## CaIr2Si in I41/amd
DFT (r2SCAN) results
remark: metallic, and in good metals electrons carry most of the heat
B/G: 2.48
longitudinal wave speed cL: 4.84 km s⁻¹
transverse acoustic velocity: 2.47 km s⁻¹
vm: 2.77 km s⁻¹
Debye temperature (ΘD): 315 K
κ_min: 0.79 W m⁻¹ K⁻¹